First-principles data

| formula | symmetry | system | method | remark | result |
|---|---|---|---|---|---|
| Ga2AlPSb2 | P1 | Sn substituting for P (next to 3 Al and 1 Ga), 1 in 6 | r²SCAN | - | substitution energy E_sub 1.6 eV |
| rhombohedral Ir3La8 | R-3 | (0001) slab, film thickness 8.1 Å | BLYP | - | calculated bandgap 0.0 eV |
| Sc4Te3Se | C2/m | - | PET-MAD-S 1.6 (machine-learned potential) | - | S-wave velocity of the polycrystalline material 2.488 km/s; Debye temperature (elastic) 285.5 K |
| hexagonal In3CuPt2La3 | P-62m | (10-10) slab, film thickness 13.3 Å | r2SCAN+SOC | - | DOS within ~0.2 eV of EF 0.671 states/eV per atom |
| YbCuBi | P63mc | - | r2SCAN+D4 | - | mean atomic volume 23 Å3/atom |
| monoclinic Pd8PtAs2 | C2/m | (1 1 0) slab, film thickness 11.5 Å | HSE | - | calculated bandgap 0.0 eV |
| tetragonal Rh4Cr3Mo | I4/mmm | (1 0 0) slab, film thickness 3.7 Å | LDA | not the ground state | work function φ 4.7 eV |
| monoclinic ordered HfS1.75Se0.25 | Cm | - | MS0 | - | calculated minimum direct band gap 1.267 eV |
| rhombohedral ordered Mg0.5Zn0.5S0.75Se0.25 | R3m | gallium replacing zinc (Ga_Zn) (next to 4 S), 1 out of 8 | r2SCAN+D4 | - | substitution energy E_sub 1.7 eV |
| orthorhombic K2BC3N3 | Fdd2 | selenium replacing nitrogen (Se_N) (4-fold site), 1 out of 12 | r2SCAN+D4 | - | calculated width of the largest electronic gap close to EF 1.671 eV; calculated occupied-unoccupied gap 1.671 eV |
| monoclinic ordered W0.5Mo0.5S0.5Te1.5 | Pm | - | LDA | - | DOS within ~0.4 eV of EF 0.341 states/eV per atom |
| tetragonal CaLiAs | P4/nmm | - | MACE-MPA-0+D3(BJ) (machine-learned potential) | without LO-TO splitting | maximum zone-center phonon frequency (no LO-TO splitting) 389 1/cm |